{"compound": "Tl4TiSnF12", "space_group": "#164", "method": "GGA-PBE", "remark": "doubtful: it includes the strain energy of another functional's geometry", "formation enthalpy [eV per atom]": -2.5}
{"compound": "Ti3Ru5", "space_group": "Im-3m", "method": "r2SCAN meta-GGA", "remark": "doubtful: it includes the strain energy of another functional's geometry", "formation enthalpy [eV per atom]": -0.5}
{"compound": "WVSiN", "space_group": "Pmm2", "method": "r2SCAN+rVV10", "remark": "doubtful: it includes the strain energy of another functional's geometry", "formation enthalpy [eV per atom]": -0.4}
{"compound": "B31 NiSi", "method": "r2SCAN+rVV10", "remark": "doubtful: it includes the strain energy of another functional's geometry", "formation enthalpy [eV per atom]": -0.5, "lab value": "formation enthalpy -20.6 kcal/mol (298 K)"}
{"compound": "NiMn3O7", "space_group": "#148", "method": "PBE+U", "formation enthalpy [eV per atom]": -1.7}
{"compound": "AgCuAl", "space_group": "#44", "method": "GGA-PBEsol", "formation enthalpy [eV per atom]": -0.1}
{"compound": "AlGaP2", "space_group": "#46", "method": "GGA-PBE", "formation enthalpy [eV per atom]": -0.5}
{"compound": "MnFePtNi", "space_group": "#47", "method": "TPSS", "remark": "doubtful: it includes the strain energy of another functional's geometry", "formation enthalpy [eV per atom]": -0.1}
{"compound": "Mn2AsBr", "space_group": "#160", "method": "MACE-MPA-0 (machine-learned potential)", "remark": "doubtful: it includes the strain energy of another functional's geometry", "formation enthalpy [eV per atom]": 0.0}
{"compound": "InAl2", "space_group": "#63", "method": "PET-MAD-S 1.6 (machine-learned potential)", "formation enthalpy [eV per atom]": 0.1}
{"compound": "MgHg2S2Se", "space_group": "#156", "method": "PET-OMAD-S (machine-learned potential)", "formation enthalpy [eV per atom]": -0.5}
{"compound": "LiAgIn2Te4", "space_group": "I-4", "method": "PBE+D3", "formation enthalpy [eV per atom]": -0.6}
{"compound": "Ca2MgOsO6", "space_group": "#225", "method": "r2SCAN meta-GGA", "remark": "doubtful: it includes the strain energy of another functional's geometry", "formation enthalpy [eV per atom]": -2.4}
{"compound": "Ge2Si3C5", "space_group": "#8", "method": "PET-OMat-S (machine-learned potential)", "formation enthalpy [eV per atom]": 0.0}
{"compound": "PtPdNi2Si4", "space_group": "#6", "method": "PET-OMat-S (machine-learned potential)", "formation enthalpy [eV per atom]": -0.5}
{"compound": "LiNbO3", "space_group": "#15", "method": "MACE-MPA-0 (machine-learned potential)", "formation enthalpy [eV per atom]": -2.6, "lab value": "LiNbO3 (R3c): formation enthalpy -1338 kJ/mol, or -2.774 eV/atom"}